wurtzite-structure AlN with 8.33% of its cation sites occupied by Sc, fully relaxed, single Al44Sc4N48 SQS | DFT (r2SCAN) (remark: the same calculation in r2SCAN+rVV10 missed its lab check) | electromechanical coupling coefficient k_t² 8.9 %
carbon adatom on iridium (111) | r2SCAN+rVV10 (remark: not checked against measurements) | adsorption energy relative to the free atom (negative = bound) -7.202 eV